Computed values

* EuZrS3 in Pnma: PBEsol+U max. polar LO freq. 389 1/cm
* SnAg$_{2}$TeS$_{2}$ in Cmc2$_{1}$, No. 36: r2SCAN and r2SCAN+rVV10 max. polar LO freq. 372 1/cm
* SiAsSe$_{3}$ in R$\bar{3}$, No. 148: r2SCAN and r2SCAN+rVV10 max. polar LO freq. 421 1/cm
* W$_{3}$KCl$_{9}$ in P$\bar{3}$1m, No. 162: r2SCAN+U and PBEsol+U max. polar LO freq. 330 1/cm
* KErS2 in R-3m: r2SCAN and r2SCAN+rVV10 max. polar LO freq. 307 1/cm
* SnMg$_{6}$O$_{8}$ in Fm$\bar{3}$m, No. 225: r2SCAN meta-GGA max. polar LO freq. 694 1/cm
* ZnSr$_{2}$As$_{2}$ in Cmc2$_{1}$, No. 36: r2SCAN and r2SCAN+rVV10 max. polar LO freq. 223 1/cm
* In$_{2}$Cu$_{2}$TeS$_{3}$ in C2, No. 5: r2SCAN meta-GGA max. polar LO freq. 322 1/cm
* PdSe$_{6}$Br$_{2}$ in P$\bar{1}$, No. 2: r2SCAN and r2SCAN+rVV10 max. polar LO freq. 274 1/cm
* SnMnO$_{4}$ in Cmmm, No. 65: r2SCAN+U and PBEsol+U max. polar LO freq. 778 1/cm
* AlInP$_{2}$ in I$\bar{4}$2d, No. 122: r2SCAN meta-GGA max. polar LO freq. 471 1/cm
* Na$_{2}$SrMgP$_{2}$O$_{8}$ in C2/c, No. 15: r2SCAN meta-GGA max. polar LO freq. 1176 1/cm
* InBa$_{2}$F$_{7}$ in P2$_{1}$/c, No. 14: r2SCAN meta-GGA max. polar LO freq. 457 1/cm
* HoLiSe$_{2}$ in R$\bar{3}$m, No. 166: r2SCAN meta-GGA max. polar LO freq. 316 1/cm
* Ba2TeO5 in C2: r2SCAN meta-GGA max. polar LO freq. 753 1/cm
* BaSeF in C2/m, No. 12: r2SCAN and r2SCAN+rVV10 max. polar LO freq. 327 1/cm